{"compound": "strontium zinc oxide (Sr₂ZnO₃)", "space_group": "Pnma, #62", "method": "DFT (r2SCAN)", "average on-site force constant of Sr [N/m]": 130, "average on-site force constant of Zn [N/m]": 176, "average on-site force constant of O [N/m]": 128}
{"compound": "Ca2BN2Cl", "space_group": "Pnma", "system": "at 300 K", "method": "DFT (r2SCAN)", "heat-carrier mean free path (median) [nm]": 15, "thermal-conductivity-weighted median phonon group velocity [km/s]": 2.7, "median lifetime of heat-carrying phonons [ps]": 6.1}
{"compound": "gallium selenide", "space_group": "P6̄m2, #187", "method": "r2SCAN + spin-orbit coupling", "intrinsic σ/τ along the a axis at 900 K [×10¹⁸ per Ω m s]": 0.00086, "intrinsic σ/τ along c at 900 K [×10¹⁸ per Ω m s]": 0.0016}
{"compound": "HP-clinoenstatite magnesium metasilicate", "system": "inner-shell 2p3/2 electrons of Si atoms", "method": "hybrid DFT (HSE06)", "core-electron binding energy (CEBE) measured from the VB top [eV]": 99.05}
{"compound": "Ti3Si", "space_group": "P42/n", "system": "at 300 K", "method": "DFT (r2SCAN)", "50% thermal conductivity accumulation frequency [cm-1]": 67, "90% thermal conductivity accumulation frequency [cm-1]": 144}
{"compound": "SmAgPb intermetallic", "space_group": "P6₃mc, #186", "method": "r2SCAN + spin-orbit coupling", "remark": "The undoped crystal's own electrons and holes change the coefficient by 10 μV/K or more up to 10²⁰ per cm³ at 300 K, up to 10²⁰ at 600 K and up to 10²¹ at 900 K, and the second set's often at heavier doping and lower temperature too. Those values, of which some even have their sign reversed, hang on the overlap, and on giving electrons and holes the same relaxation time. r2SCAN can close a real gap. In the DFT code and without spin-orbit coupling, HSE06 gives these bands no gap", "intrinsic σ/τ along the a axis at 300 K [×10¹⁸ per Ω m s]": 63, "intrinsic σ/τ along the a axis at 600 K [×10¹⁸ per Ω m s]": 62, "intrinsic σ/τ along the a axis at 900 K [×10¹⁸ per Ω m s]": 63, "intrinsic σ/τ along c at 300 K [×10¹⁸ per Ω m s]": 24, "intrinsic σ/τ along c at 600 K [×10¹⁸ per Ω m s]": 26, "intrinsic σ/τ along c at 900 K [×10¹⁸ per Ω m s]": 29}
{"compound": "Na₃GaB₄O₉", "space_group": "P2₁/m, #11", "method": "DFT (r2SCAN)", "wavenumber of the most intense infrared band [cm-1]": 1355, "maximum IR mode intensity [km/mol]": 1388, "total intensity of the IR-active modes [km/mol]": 10940, "highest LO frequency of the IR-active modes [cm-1]": 1454}
{"compound": "rubidium europium fluoride (RbEu₃F₁₀)", "space_group": "Fm3̄m, #225", "method": "DFT (r2SCAN)", "centroid of the Rb-projected phonon DOS [cm-1]": 77, "centroid of the Eu-projected phonon DOS [cm-1]": 148, "centroid of the F-projected phonon DOS [cm-1]": 260}